Simulation summary

Crystal  Case  Method  Remark  Solution energy (taking up monoclinic HfO2 and giving off rutile TiO2) [eV per Hf]  Vacuum-level step change abs(ΔE_vac(doped) − ΔE_vac(undoped)) [eV]
6-cation-layer unsupported (101) slab of anatase TiO2 (space group I41/amd)  2×1 cell, bare, doped with 1 Hf for Ti per 39 Å² cell, dopants in the middle layers  r2SCAN+rVV10  not checked against measurements  0.538  0.08